Simulation summary

formula, space group, system, functional, remark, surface formation energy [J/m2]
Co1 Sc5 (100) surface, C2/m, 5.1 Å thick, r2SCAN+rVV10, -, 1.31
Y6As5Bi, C2/m, "(010) surface, 18.6 Å film", MACE-MPA-0 (machine-learned potential), -, 1.40
Ca5 Mg1 (11-20) surface, P-6m2, 5.7 Å thick, PET-OMAD-S (machine-learned potential), -, 0.47
Au3 Co1 Cu2 Sn6 (100) surface, C2/m, 19.4 Å thick, DFT-HSE06, doubtful: it includes the strain energy of another functional's geometry, 0.87
L12 ZrPt3 (111) surface, Pm-3m, 4.6 Å thick, HSE12, doubtful: it includes the strain energy of another functional's geometry, 1.96
Co1 Ga3 Ni2 (110) surface, P4/mmm, 8.0 Å thick, r2SCAN+rVV10, doubtful: it includes the strain energy of another functional's geometry, 1.68
Cu1 Ge2 Sr2 (001) surface, C2/m, 9.9 Å thick, DFT-HSE06, doubtful: it includes the strain energy of another functional's geometry, 0.86
CoPdNi2, I-4m2, "(100) surface, 5.4 Å film", rMS-RPBEl, doubtful: it includes the strain energy of another functional's geometry, 2.06
C1 Fe2 Sc2 Sn2 (010) surface, C2/m, 5.1 Å thick, DFT-r2SCAN, -, 1.53
"platinum(II,IV) oxide (Pt3O4)", Pm-3n, "(111) face, 8.1 Å thick", DFT (LDA), doubtful: it includes the strain energy of another functional's geometry, 1.91
Ga1 Sc1 Y1 (100) surface, P4/nmm, 10.6 Å thick, HSEsol, doubtful: it includes the strain energy of another functional's geometry, 1.37
In1 Mg1 Rh1 Zr1 (110) surface, F-43m, 11.6 Å thick, DFT-PBEsol, -, 1.57
Cu1 Pd4 Sn1 (100) surface, C2/m, 9.0 Å thick, BEEF-vdW, doubtful: it includes the strain energy of another functional's geometry, 1.08
Ga2 Rh2 Sr1 (100) surface, I4/mmm, 4.3 Å thick, HISS+SOC, doubtful: it includes the strain energy of another functional's geometry, 1.41
Sr2SbBr, I41/amd, "(001) surface, 10.0 Å film", DFT-HSE06, -, 0.31
RbAu2PSe4, I222, "(010) surface, 12.0 Å film", TM, doubtful: it includes the strain energy of another functional's geometry, 0.15